* BaPbSO6 (space group P312), with the lattice vectors of RaPbSO6: r2SCAN (remark: without LO-TO splitting) maximum zone-center phonon frequency (no LO-TO splitting) 688 cm⁻¹
* RaTiO3 (space group Pm-3m): LDA (remark: without LO-TO splitting) maximum zone-center phonon frequency (no LO-TO splitting) 447 cm⁻¹
* Pb4Cd2S3Se3 (space group C2/m): PBEsol (remark: without LO-TO splitting) maximum zone-center phonon frequency (no LO-TO splitting) 212 cm⁻¹
* KRbTl2O2 (space group Cm), (010) in-plane biaxial strain of -2.4%: r2SCAN (remark: without LO-TO splitting) maximum zone-center phonon frequency (no LO-TO splitting) 380 cm⁻¹
* LaPdCuZn (space group R3m), (11-20) in-plane biaxial strain of -2.4%: PET-OMat-S (machine-learned potential) (remark: without LO-TO splitting) maximum zone-center phonon frequency (no LO-TO splitting) 206 cm⁻¹
* Lu6TeO12 (space group R-3), with the lattice vectors of Y6TeO12: HSE06 (remark: without LO-TO splitting) maximum zone-center phonon frequency (no LO-TO splitting) 696 cm⁻¹
* AgCu (space group P63/mmc), on the lattice of SnCu: PBEsol (remark: without LO-TO splitting) maximum zone-center phonon frequency (no LO-TO splitting) 211 cm⁻¹
* Nb3CrC4 (space group Pm-3m): HSE06 (remark: without LO-TO splitting) maximum zone-center phonon frequency (no LO-TO splitting) 631 cm⁻¹
* RbAuO2 (space group Cmcm): r2SCAN (remark: without LO-TO splitting) maximum zone-center phonon frequency (no LO-TO splitting) 604 cm⁻¹
* RbBeCl3 (space group Cmc21): PBEsol (remark: without LO-TO splitting) maximum zone-center phonon frequency (no LO-TO splitting) 622 cm⁻¹
* Li2TaNbO6 (space group Amm2), (001) in-plane biaxial strain of +0.5%: PBEsol (remark: without LO-TO splitting) maximum zone-center phonon frequency (no LO-TO splitting) 874 cm⁻¹
* VRh3 (space group Pm-3m), ε_[111] = -0.75%, uniaxial: PBEsol (remark: without LO-TO splitting) maximum zone-center phonon frequency (no LO-TO splitting) 240 cm⁻¹
* MoMnFeAl (space group P4mm), (100) in-plane biaxial strain of +3.6%: r2SCAN (remark: without LO-TO splitting) maximum zone-center phonon frequency (no LO-TO splitting) 341 cm⁻¹
* SrMgSSe (space group R3m): PBEsol (remark: without LO-TO splitting) maximum zone-center phonon frequency (no LO-TO splitting) 265 cm⁻¹
* Sr6ZrO8 (space group Fm-3m), external pressure of 8 GPa: r2SCAN (remark: without LO-TO splitting) maximum zone-center phonon frequency (no LO-TO splitting) 594 cm⁻¹
* WAg2Cu (space group Pmmm): HSE06 (remark: without LO-TO splitting) maximum zone-center phonon frequency (no LO-TO splitting) 184 cm⁻¹